{"formula": "TiPdGe", "sg": "F-43m", "xc": "rSCAN", "frequency of the lowest Γ-point optical mode (negative values denote imaginary frequencies) [cm^-1]": 204.6}
{"formula": "ordered Mg0.25Hg0.75S", "sg": "P-4m2", "xc": "WC", "remark": "doubtful: the gap is so narrow that the bands may be inverted", "harmonic average of the effective mass of holes over crystal directions [mₑ]": 0.105}
{"formula": "NaMgCuSe2", "sg": "P2/c", "xc": "r2SCAN meta-GGA", "mass density [g/cm³]": 3.788, "mean nearest-neighbour distance [Å]": 2.463, "lattice parameter a [Å]": 6.792, "b-axis lattice constant [Å]": 5.111, "length of lattice vector c [Å]": 6.920, "interaxial angle β in the conventional cell [°]": 101.2}
{"formula": "LiLaS2 (lithium lanthanum sulfide)", "sg": "I41/amd", "xc": "PET-OMat-S (machine-learned potential)", "remark": "without LO-TO splitting", "highest-frequency Γ mode without LO–TO splitting [cm^-1]": 237}
{"formula": "Rh-Pt-Cu-Al compound Rh2PtCuAl4", "sg": "R-3m", "xc": "DFT (PBEsol)", "formation energy [eV/atom]": -0.83}
{"formula": "Ti-Ir-Al compound TiIr4Al5", "sg": "P4/mmm", "xc": "DFT (PBEsol)", "elastic stiffness constant C33 [GPa]": 227.8, "elastic stiffness constant C44 [GPa]": 136.2, "ν_H": 0.272, "longitudinal wave velocity of the polycrystalline aggregate [km s⁻¹]": 5.465, "S-wave velocity of the polycrystalline material [km s⁻¹]": 3.059, "θ_D from elastic constants [K]": 421.8}
{"formula": "HfRb2Cl2I4", "sg": "C2/m", "xc": "DFT (PBEsol)", "remark": "doubtful", "electron band mass [mₑ]": 1.24}
{"formula": "Mg3ZnS2Te2", "sg": "C2", "xc": "MACE-MPA-0 (machine-learned potential)", "volume [A^3/atom]": 27.4}
{"formula": "ordered Ge0.125Si0.875", "sg": "Amm2", "xc": "PET-OMAD-S (machine-learned potential)", "lattice thermal conductivity (κ_xx + κ_yy + κ_zz)/3 at room temperature [W/(m·K)]": 49.34, "mean κ_lat of the monoisotopic crystal at room temperature [W/(m·K)]": 53.73}
{"formula": "NiPtF6 (nickel platinum fluoride)", "sg": "R-3", "xc": "PBEsol+U", "net spin moment [μ_B/atom]": 0.25, "measured": "saturation moment per atom = 0.136 μB (LiSbF6 type, 4.2 K, magnetization vs 1/H)"}
{"formula": "hexagonal Mn3Ge", "sg": "P63/mmc", "case": "-2.25% uniaxial strain along [0001], other dimensions held", "xc": "LDA (VWN)", "net spin moment [μ_B/atom]": 1.48, "measured": "unstrained Mn3Ge (D0_22, I4/mmm): saturation moment per atom = 0.23 μB (298 K, composition Mn3.4Ge)"}
{"formula": "Ga2In5Sb3As4", "sg": "R3m", "xc": "HSE06 hybrid DFT", "remark": "doubtful: it includes the strain energy of another functional's geometry", "formation energy [eV/atom]": -0.27}
{"formula": "Zn2SrBaSiGe", "sg": "P3m1", "xc": "DFT-LDA", "mean density of states in a window of roughly ±0.2 eV centred on E_F [states/eV per atom]": 0.287}
{"formula": "uzonite (tetraarsenic pentasulfide)", "xc": "HSE06+D3(BJ)", "theoretical electronic band gap [eV]": 2.37}
{"formula": "PbTaNbO6 (lead tantalum niobium oxide)", "sg": "Cm", "xc": "SevenNet-l3i5 (machine-learned potential)", "volume [A^3/atom]": 15.4}
{"formula": "Pt-Pd-Ga compound PtPd2Ga", "sg": "P4/mmm", "xc": "DFT (PBEsol)", "formation energy [eV/atom]": -0.46}
{"formula": "TiGeSi", "sg": "F222", "xc": "SevenNet-l3i5 (machine-learned potential)", "volume [A^3/atom]": 15.0}
{"formula": "Na4OBrI", "sg": "I4mm", "xc": "r2SCAN meta-GGA", "remark": "doubtful", "harmonic average of the effective mass of holes over crystal directions [mₑ]": 2.477}
{"formula": "CoNi2Pt3Cu6", "sg": "C2/m", "xc": "EAM (force field)", "S-wave velocity of the polycrystalline material [km s⁻¹]": 1.950, "θ_D from elastic constants [K]": 284.2}
{"formula": "K3ClBr2", "sg": "P-3m1", "xc": "MS2", "remark": "doubtful: it includes the strain energy of another functional's geometry", "formation energy [eV/atom]": -1.98}
{"formula": "ZrHgCu2Se2Te2", "sg": "Fmm2", "case": "-1% biaxial strain in the (100) plane", "xc": "r2SCAN meta-GGA", "remark": "without LO-TO splitting", "highest-frequency Γ mode without LO–TO splitting [cm^-1]": 261}
{"formula": "Ga2Sc4CN", "sg": "P-3m1", "xc": "r2SCAN meta-GGA", "mean density of states in a window of roughly ±0.2 eV centred on E_F [states/eV per atom]": 0.382}
{"formula": "Rh-Pd-Ga compound Rh2PdGa", "sg": "I4/mmm", "xc": "DFT (PBEsol)", "intrinsic resistivity at 300 K [μΩ cm]": 43.0}
{"formula": "KNa2H3", "sg": "Immm", "xc": "r2SCAN meta-GGA", "electron band mass [mₑ]": 0.77}